Simulation summary

r²SCAN+rVV10 run on bare Mo(110), reaction GaMe3 → C3H8Ga* + H* (by C-H scission; GaMe3 = trimethylgallium) at a full inhibitor layer of butanethiol (bound by BuSH → C4H9S* + ½ H2; 5.9 per nm²), less one molecule per cell,, 1.54 nm² cell (remark: not checked against measurements; other bonds change too) finished: reaction energy with the products still adsorbed, referenced to the separated reactants = -0.88 eV
rev-vdW-DF2//r²SCAN+rVV10 run on bare TiN(100) slab, reaction toluidine → C7H8N* + H* (by C-H scission, on the surface's metal atoms; toluidine = p-toluidine), surface cell area 1.16 nm² (remark: not checked against measurements) finished: adsorbed-product state energy with respect to the isolated reactants (with annealing of the surface) = -0.25 eV
r²SCAN+rVV10//rev-vdW-DF2 run on dissociation of adsorbed CH₃C(C)CH₂ into adsorbed CH₃C(C)CH and H on Ru(101̄5) (remark: not checked against measurements) finished: reaction energy relative to isolated adsorbed species, without coadsorbate interactions = -0.36 eV
rev-vdW-DF2//r²SCAN+rVV10 run on amorphous Si₂N₂O surface model with NH₂, OH and NH groups at respective areal densities of 1.7, 3.4 and 3.4 nm⁻², reaction O-H* + AsH3 → O-AsH2* + H2, surface cell area 1.18 nm² (remark: not checked against measurements; its edge-sharing tetrahedra may be unusually reactive; one patch of a glass that a learned potential made; the slab has a lower form) finished: reaction energy with the products still adsorbed, referenced to the separated reactants = 0.32 eV, overall reaction energy, separated reactants to separated products = 0.33 eV, reaction energy from the separated reactants to the separated products, with the surface annealed = 0.25 eV, by-product desorption energy = 0.01 eV
optB88-vdW//r²SCAN+rVV10 run on amorphous Si₃N₄ with surface densities of 4.3 NH₂ and 4.3 NH per nm², reaction nPrCOOH → C4H7O2* + H* (by O-H scission, opening one of the surface's Si-N bonds; nPrCOOH = butanoic acid), surface cell area 1.16 nm² (remark: not checked against measurements; its edge-sharing tetrahedra may be unusually reactive; one patch of a glass that a learned potential made; the slab has a lower form) finished: reaction energy with the products still adsorbed, referenced to the separated reactants = -1.25 eV
r²SCAN+rVV10//rev-vdW-DF2 run on Cu* + AlH(CH₃)₂I* → Cu(CH₃)* + AlH(CH₃)I* on Al-terminated θ-CuAl₂(001) (remark: this method puts whole depositions too far uphill; the surface itself rearranges) finished: reaction energy relative to isolated adsorbed species, without coadsorbate interactions = -0.01 eV
rev-vdW-DF2//r²SCAN+rVV10 run on bare Cu(111), reaction SiMe3(NEt2) → C7H18NSi* + H* (by C-H scission; SiMe3(NEt2) = (diethylamino)trimethylsilane), 0.88 nm² cell (remark: not checked against measurements) finished: reaction energy with the products still adsorbed, referenced to the separated reactants = -0.09 eV
optB88-vdW//r²SCAN+rVV10 run on clean (110) facet of W, reaction [CHO2]* + Hf(NMe2)4 → NMe2* + [CHO2]Hf(NMe2)3* (Hf(NMe2)4 = tetrakis(dimethylamido)hafnium) at a full inhibitor layer of HCOOH (bound by HCOOH → CHO2* + ½ H2; 7.4 per nm²), less one molecule per cell,, surface cell area 1.48 nm² (remark: not checked against measurements) finished: reaction energy with the products still adsorbed, referenced to the separated reactants = -0.42 eV